Simulation summary

NiCl$_2$O$_8$ (No. 148) by r²SCAN+U → shear modulus G 15 GPa, E 32 GPa
HfAg$_8$Ge$_3$Se$_4$S$_8$ (No. 8) by r²SCANh → theoretical VBM–CBM gap 1.6 eV
Sr$_2$Ta$_2$O$_7$ (strontium tantalum oxide) (No. 63), (010)-oriented surface, atoms: as cut by r²SCAN+rVV10 → semi-local DFT ionization potential (IP) 4.36 eV, E$_{vac}$ − E$_{CBM}$ (semilocal DFT) 0.92 eV
MgAg$_2$SiTe$_4$ (No. 121) by HSE06 → theoretical smallest valence-to-conduction band separation at the same k-point 1.43 eV
OF2 (Pnma) by r²SCAN+rVV10 → total magnetic moment per atom 0.0 μB per atom
Hg8Cd3IrTe8S4 (Cm) by r²SCAN+rVV10 → largest atom-resolved magnetic moment 0.35 μ_B, μ$_{0M}$ 0.00 T, absolute spin polarisation at the Fermi level 0.00 %, FM stabilisation energy against the most favourable competing order -7 meV per magnetic atom
Cu$_2$AlSe$_3$ (copper aluminum selenide) (No. 9) by r²SCAN+rVV10 → shear modulus G 23 GPa, E 63 GPa
intermetallic Pu$_2$Tl$_3$ (No. 139) by r²SCAN → enthalpy of formation -0.2 eV atom⁻¹
Y$_3$N$_2$ (yttrium nitride) (No. 166) by r²SCAN+D4 → shear modulus G 50 GPa, E 128 GPa
AlTaO$_4$ (aluminum tantalum oxide) (No. 60) by r²SCAN, of the electrons alone, at long wavelengths → Δn 0.115, refractive index (RI) 2.121
Hf$_3$ZrN$_4$ (hafnium zirconium nitride) (No. 194), point defect Se$_{i}$ by r²SCAN (remark: with one N atom pushed out of its site) → relaxation volume of one Se interstitial 27.2 Å³
intermetallic YRh$_3$ (No. 194) by r²SCAN (remark: +2.30 eV on another face) → r2SCAN-calculated ΔΔE_ads(C − O) 3.29 eV
intermetallic PbSn (No. 216) by r²SCAN+rVV10 → total magnetic moment per atom 0.0 μB per atom
AgCr$_7$N$_{16}$ (silver chromium nitride) (No. 38) by r²SCAN → shear modulus G 122 GPa, E 291 GPa
CaZn$_4$Te$_5$ (calcium zinc telluride) (No. 156), (10$\bar{1}$0)-oriented surface by r²SCAN+rVV10 → surface energy 0.3 J/m^2
hexagonal CdTe by a search for surface states (r²SCAN+rVV10) (remark: may differ on a face or cut of like energy) → theoretical energy depth to which empty surface states extend into the bandgap 0.00 eV, theoretical in-gap extent of occupied surface states above the bulk VBM 0.01 eV, theoretical portion of the bandgap spanned by surface states 0.01 eV
CaCl2 (Pbca), (100) surface by r²SCAN → surface energy 0.3 J/m^2
Ni$_2$SiO$_4$ (No. 227), ion: Li, by: interstitial, directions: 1 by r²SCAN+U (on a learned potential's structures, which DFT didn't relax again where its forces were small, with any size correction from that potential's own relaxations) → E$_m$ (Li_i, lowest-barrier path) 0.312 eV
intermetallic Ca$_3$Zn$_3$Ga$_8$ (No. 71), (123)-oriented surface by r²SCAN → workfunction 3.9 eV
Ta$_2$Rh$_5$Ge (tantalum rhodium germanide) (No. 123) by r²SCAN → rms Fermi velocity 4.37 10⁵ m/s, a-axis plasma frequency 3.82 eV, Drude plasma frequency for E ∥ b 3.82 eV, c-axis plasma frequency 5.48 eV
Sc$_4$HfN$_4$ (scandium hafnium nitride) (No. 166) by PBEsol → calculated density 6.04 g/cc, decomposition energy ΔE$_d$ (compound minus competing phases) 23 meV/atom, density of states at the Fermi energy 0.34 per eV per atom
ScSb$_3$Se$_6$ (No. 11) by r²SCAN+rVV10 → total magnetic moment per atom 0.0 μB per atom
Sc$_3$C (scandium carbide) (No. 166) by r²SCAN+rVV10 → total magnetic moment per atom 0.0 μB per atom
intermetallic Ti$_3$PdAl$_4$ (No. 123) by r²SCAN → calculated density 4.75 g/cc, decomposition energy ΔE$_d$ (compound minus competing phases) 19 meV/atom, crystal binding energy relative to isolated atoms 4.63 eV atom⁻¹, density of states at the Fermi energy 0.62 per eV per atom